Computed values

compound & symmetry & theory & volume [Å³ per atom] \\
\hline
IrCo5Ni4 & P3m1 & PBEsol & 11.0 \\